Simulation summary

Calculations on monoclinic SnSiSe4 [P2_1/c] with MACE-MPA-0 (machine-learned potential) yield an elastic Debye temperature of 200.4 K.